Computed values

[HSE06 ΔSCF on r²SCAN geometries] cubic Sc2O3 in Ia-3, No. 206, pair made of a vacancy on the scandium sublattice and scandium-site zirconium (VSc–ZrSc), charge -2, on the Sc site with 6 O at 2.12 Å and the Sc site with 6 O at 2.08 to 2.16 Å, atom: Zr with 6 O at 1.98 to 2.21 Å, part of the defect (remark: such values missed their lab check, which had only other elements): core-level Zr 3d binding-energy shift (relative to Zr on Sc's site at charge +1) = -1.01 eV
[HSE06 ΔSCF on r²SCAN geometries] monoclinic ZrO2 in P21/c, Al on Zr's site next to Cl on O's site, charge 0, on the O site with 3 Zr at 2.05 to 2.16 Å, atom: Zr with 6 O at 2.05 to 2.24 Å and 1 Cl at 2.50 Å, 2.5 Å from the defect (remark: such values missed their lab check, which had only other elements): core-level Zr 3d binding-energy shift (relative to the perfect crystal) = 0.05 eV